Calculated properties

[rev-vdW-DF2//r2SCAN+rVV10] Cl adsorbed on clean Al(100), coverage 6.3 nm⁻², reaction Cl(g) → Cl(surface), 1.27 nm² supercell (remark: r2SCAN+rVV10 missed its lab check; a rebuilt layer, which a real surface needn't reach): mean reaction energy between zero coverage and this coverage = -3.65 eV
[r2SCAN+rVV10] Si0.75Ge0.25(001) 2×1, H-covered, strained to Si, −1.0%, reaction GeH4(g) + H* → GeH3* + H2(g) (exchange with a surface group; the molecule's Ge atom gives one of its own H atoms to the leaving group, and takes the surface's) at a surface Si atom, 2.36 nm² supercell (remark: one random arrangement of the alloy; other bonds change too): ZPE contribution to the surface reaction barrier Ea, referenced to the adsorbed reactant = -0.11 eV, zero-point vibrational contribution to the energy of the activated complex, relative to the separated reactants = -0.08 eV, change in zero-point energy from the separated reactants to the separated products = -0.10 eV
[DFT (r2SCAN)] wurtzite ZnO with Mg on 33.3% of the cation sites, (0001) film at -2% biaxial strain, one quasi-random Zn32Mg16O48 cell, uniform polarization reversal through the layered hexagonal structure (remark: the same calculation in r2SCAN+rVV10 missed its lab check; real films switch at far lower fields): Ec,int from the path's maximum slope, forward direction = 37.4 MV/cm, backward-switching intrinsic Ec, from the steepest gradient of the energy–polarization path = 36.8 MV/cm
[one-shot HSE06 on r2SCAN+rVV10 orbitals and geometries] substrate-free HfO2 film with a thickness of 6 cation layers, cut parallel to the (001) plane of the polar Pca21 crystal, polar axis c, 1×2 cell, with 2 × (OH⁻ added on the positive face and H⁺ added on the negative face), doped with 1 La for Hf and 1 F for O per 52 Å² cell, dopants in the outermost cation layer at the polarization's positive face (remark: not checked against measurements): solution energy (taking up hexagonal La2O3 and HF and giving off monoclinic HfO2 and H2O) = -2.283 eV per La
[PBEsol + Landauer transport] ruthenium-containing Σ = 3 (111)[1-10] symmetrical tilt (coherent twin) boundary in face-centred cubic Cu, substitutional at Cu site, 6.02 solute atoms/nm² (remark: the same calculation in r2SCAN missed its lab check on pure metals' clean boundaries; the solute hardly binds there; the solute's site lies off the boundary plane; may not be converged): increase in resistance-area product over the clean boundary = 0.695 fΩ m², ASR (area-specific resistance) = 0.721 fΩ m², R̄ = 44.6 %, Landauer conductance divided by cross-sectional area = 0.6177 ×10¹⁵ S/m²
[rev-vdW-DF2] gaseous Sn(C5H10NS2)2(tBu)2 (C5H10NS2 has SMILES CC(C)N(C)C(=S)[S-]), from the crystal with space group P2/c, 2 formula units per primitive cell: dipole moment = 2.15 D, average Sn–S bond length = 2.606 Å, average Sn–C bond length = 2.295 Å
[r2SCAN ΔSCF] Si-I, C_i–As_Si pair, charge -1, atom: As with 1 C at 1.88 Å and 3 Si at 2.33 to 2.74 Å, part of the defect (remark: such values missed their lab check; one k-point can split like atoms by about 0.3 eV): ΔEB(As 3d) relative to As_Si (q = +1) = -1.78 eV, As 3d initial-state CLS vs. As_Si (q = +1) = -1.71 eV, core-hole screening contribution to the As 3d binding-energy shift with respect to substitutional As_Si with charge +1 = -0.07 eV
[r2SCAN-D4//PBE0-D3(BJ)] gas-phase reaction MoCl4(NH2) → MoCl4 + NH2 (remark: not checked against measurements): enthalpy of bond dissociation at 298 K = 219.9 kJ mol⁻¹
[r2SCAN ΔSCF on HSE06 geometries] amorphous Al2O3 on amorphous InGaZn4O7, O atom (bonded to 2 Al at 1.84 to 1.89 Å and 1 Zn at 1.87 Å; 3.2 Å from the defect's centre; 0.3 Å into the amorphous Al2O3 from the interface) at C on O's site with added H (charge +3; 1.8 Å into the amorphous InGaZn4O7 from the interface) in a stack (remark: atoms' shifts narrowly missed their lab check; one small model of the interface; includes a wider rearrangement of the stack; a lower structure may be missing; includes this model's interface dipole): ΔEB(O 1s) referenced to the average line position inside the a-InGaZn4O7 layer without the defect = 0.57 eV
[a collision-limit estimate on ωB97M-V//PBE0-D3(BJ) with Lindemann falloff] the gas-phase reaction Al(N(CH3)2)(C2H5)2 → Al(N(CH3)2)(C2H5) + C2H5 (remark: not checked against measurements): log k upper limit (base 10, k in s⁻¹) at 300 °C and 100 Pa N2 = -10.7
[DFT (r2SCAN)] TaB2 [P6/mmm], Co migration by the vacancy mechanism, on Ta's site, paired with a vacancy of Ta (remark: not checked against measurements; the ideal crystal is unstable in this method): Eb(solute–vacancy), with Eb > 0 for attraction = -0.26 eV
[optB88-vdW//rev-vdW-DF2] an adlayer of CH3 on Rh(111), 1.01 nm² cell: average E_ads at 1.0 adsorbates/nm², negative for exothermic adsorption = -1.99 eV, average E_ads at 3.0 adsorbates/nm², negative for exothermic adsorption = -1.95 eV, average E_ads at 6.0 adsorbates/nm², negative for exothermic adsorption = -1.98 eV, average E_ads at 7.0 adsorbates/nm², negative for exothermic adsorption = -1.96 eV, average E_ads at 7.9 adsorbates/nm², negative for exothermic adsorption = -1.95 eV, average E_ads at 8.9 adsorbates/nm², negative for exothermic adsorption = -1.88 eV
[PBE0-D3(BJ)//ωB97X-D3(BJ)] gas-phase dissociative electron attachment e⁻ + AlMe(OMe)2 → Al(OMe)2 + CH3⁻ (remark: not checked against measurements): thermodynamic energy threshold E_thr at 0 K = 3.53 eV
[DFT (LDA)] antiparallel bilayer of CdI2-type CaCl2 on InSe sliding from AbbA BaC to AbbA CbA stacking, atomic planes listed from the bottom, A/B/C for anions, layers strained to share one in-plane unit cell (remark: not checked against measurements): peak interlayer shear stress (out of AbbA BaC stacking) = 308 MPa
[r2SCAN+rVV10] a free-standing (100) film of 8 cation layers cut from monoclinic (P21/c) HfO2, bare (remark: not checked against measurements): effective co-ordination number of cation layer 1, counting inwards from each face and averaging the two = 5.3, effective co-ordination number of cation layer 2, counting inwards from each face and averaging the two = 6.7, effective co-ordination number of cation layer 3, counting inwards from each face and averaging the two = 6.8, effective co-ordination number of cation layer 4, counting inwards from each face and averaging the two = 6.8
[BEEF-vdW on rescaled rev-vdW-DF2 geometries] atomic fluorine incorporated interstitially just below the Si-terminated (111) facet of C54 TiSi2, axes a < b < c, the most weakly bound atom of an adsorbed layer of 4.4 F atoms/nm² (3 per cell), with the others left on the surface, most stable site 2.15 to 4.3 Å deep (remark: the same calculation in rev-vdW-DF2 missed its lab check on pure metals; the clean surface is partly reconstructed; reference state: metastable, as a structure with another adatom moved lies lower): E_rel with respect to F_ads = 3.12 eV